DFT results

Formula	Symmetry	System	Method	Remark	Result
the first transition state in the aqueous cleavage of the Si-O bond of Si(OSi(OH)3)2F-OSi(OH)3 (a cluster model of SiO2) by HF with H3O⁺	-	3 further explicit waters, etchant at 1 mol/L, its parts already together, associative path; at this point: Si-F forms and H transfer	B3LYP-D4/C-PCM	-	Si-O distance (bond to the leaving group) 1.624 Å; magnitude of the imaginary frequency 237 cm-1; Si-F distance (forming bond) 2.214 Å; angle between the forming bond and the bond to the leaving group 81 degrees
zinc-blende SiGe	-	complex of a H interstitial defect and a Si vacancy defect, an ordered alloy, charge -2, spin 1/2, about Cs symmetry, nucleus: Si with 4 Ge at 2.41 to 2.47 Å, 2.47 Å from the atom with the most spin, mean of 2 alike	DFT-HSE06	the isotropic part lacks core polarization	principal ²⁹Si hyperfine value (smallest in size) -47.0 MHz; principal ²⁹Si hyperfine value (middle in size) -49.1 MHz; principal ²⁹Si hyperfine value (largest in size) -69.5 MHz
cleavage of iodine from surface-bound SiFI₂, with SiFI and I both staying adsorbed, on Mo₃Si(110) terminated by silicon	-	-	harmonic transition-state theory on RPBE//rev-vdW-DF2	-	log10 of the forward rate constant in s⁻¹ (200 °C) 10.1; log10 of the forward rate constant in s⁻¹ (300 °C) 10.6; log10 of the forward rate constant in s⁻¹ (400 °C) 10.9; log10 of the backward rate constant in s⁻¹ (300 °C, per site at unit coverages) 11.2
bare (0001) face of ruthenium	-	reaction [C4H7O]* + Ru(tmm)(CO)3 → [C4H7O]Ru(tmm)(CO)2* + CO (Ru(tmm)(CO)3 = tricarbonyl(trimethylenemethane)ruthenium) at a full inhibitor layer of butanal (bound by butanal → C4H7O* + ½ H2; 3.8 per nm²), less one molecule per cell,, supercell area of 1.57 nm²	rev-vdW-DF2//r²SCAN+rVV10	not checked against measurements; the separated products may be too high	reaction energy (from the separated reactants to the separated products) 0.05 eV
Pd₅Sr	P6/mmm	-	DFT-r2SCAN	not checked against measurements	product ρλ of resistivity and mean free path (constant mean free path, along a) 13.0 ×10⁻¹⁶ Ω m²; product ρλ of resistivity and mean free path (constant mean free path, along c) 7.28 ×10⁻¹⁶ Ω m²; product ρλ of resistivity and mean free path (constant mean free path, averaged over directions) 10.3 ×10⁻¹⁶ Ω m²
a-InGaZnO₄ obtained at a quenching rate of 270 K ps⁻¹	-	O atom (bonded to 3 In and 1 Zn; 3.53 Å from the defect) at interstitial H (charge +1; as a hydroxyl; nearest metals In at 2.5 Å, Zn at 2.5 Å, Zn at 2.7 Å, Zn at 2.7 Å and In at 2.7 Å)	DFT-r2SCAN	such values missed their lab check; a learned potential made the glass	quadrupole coupling C_Q of ¹⁷O 1.78 MHz; field-gradient asymmetry η 0.69
bare tetragonal W2N(001), of the β-Mo2N type	-	reaction H2 → H* + H* (with one H going to the surface's N), supercell area of 1.46 nm²	rev-vdW-DF2//r²SCAN+rVV10	r2SCAN+rVV10 missed its lab check on barriers; its electronic state is in doubt; the slab has a lower form	transition-state energy (relative to the separated reactants) 0.60 eV
amorphous In-Ga oxide (In:Ga = 1:1)	-	In atom (with a share of the trapped electrons; neighbours O at 2.08, 2.14, 2.19 and 2.21 Å; nearest metal In at 2.93 Å; 2.53 Å from the defect) at interstitial H (charge -1; as a hydroxyl; nearest metals Ga at 2.3 Å, In at 2.5 Å, In at 2.7 Å, In at 2.7 Å and In at 2.9 Å)	HSE06 on r²SCAN geometries	such values missed their lab check, which had only other elements; a learned potential made the glass; metals trap two of the electrons, and in HSE06 such forms are almost never as stable as charge +1	quadrupole coupling C_Q of ¹¹⁵In 262 MHz; field-gradient asymmetry η 0.15